Computed values

| Crystal | Space group | Theory | Shear modulus [GPa] | Elastic modulus [GPa] | Poisson's ratio | Volumetric mass density [g cm⁻³] | Incompressibility K [GPa] | Universal anisotropy index (5G_V/GR + KV/KR − 6) |
|---|---|---|---|---|---|---|---|---|
| RhCo2Ta | P4/mmm, tetragonal | r2SCAN meta-GGA | 106 | 274 | 0.30 | 12.9 | 216 | 1.8 |
| GaCrV2 | Ama2, orthorhombic | r2SCAN meta-GGA | 84.2 | 203 | 0.21 | 6.67 | 116 | 0.07 |
| Sn3S4 | R-3m, rhombohedral | r2SCAN+rVV10 | 17.9 | 46.9 | 0.31 | 4.89 | 40.1 | 1.2 |
| Ca3C3Se | P-6m2 | r2SCAN meta-GGA | 32.3 | 82.8 | 0.28 | 2.94 | 63.2 | 0.61 |
| BiZr | Cmcm, orthorhombic | r2SCAN meta-GGA | 52.9 | 133 | 0.25 | 9.82 | 88.0 | 0.58 |
| AlMn4Hf | F-43m, cubic | r2SCAN meta-GGA | 74.8 | 173 | 0.16 | 8.20 | 83.5 | 0.12 |
| GaCuNiCo | F-43m, cubic | r2SCAN meta-GGA | 62.3 | 166 | 0.33 | 9.01 | 167 | 5.7 |
| Cu2Rh3La | P6/mmm, hexagonal | r2SCAN meta-GGA | 61.4 | 163 | 0.32 | 9.63 | 154 | 0.09 |
| Al3Co20B6 | Fm-3m, cubic | r2SCAN meta-GGA | 109 | 280 | 0.29 | 7.82 | 223 | 0.25 |
| Y3GeN2 | P63/mmc | r2SCAN meta-GGA | 82.4 | 203 | 0.23 | 5.76 | 125 | 0.00 |
| CuLaBaS3 | Cmcm, orthorhombic | r2SCAN+rVV10 | 21.2 | 56.2 | 0.32 | 4.87 | 52.8 | 5.2 |
| SnLa3O | Cmmm, orthorhombic | r2SCAN+rVV10 | 34.0 | 87.0 | 0.28 | 7.04 | 64.7 | 0.29 |
| AlMn2Ti3 | P4/mmm, tetragonal | r2SCAN meta-GGA | 78.7 | 203 | 0.29 | 5.51 | 159 | 0.25 |
| SnY12Si4S28 | P1, triclinic | r2SCAN meta-GGA | 33.3 | 85.9 | 0.29 | 3.79 | 68.4 | 0.49 |
| SnNiTeO6 | P-31c, trigonal | r2SCAN+U | 106 | 269 | 0.27 | 6.72 | 195 | 0.22 |
| Sc4Rh7Si6 | Im-3m | r2SCAN meta-GGA | 100 | 252 | 0.26 | 6.93 | 173 | 0.03 |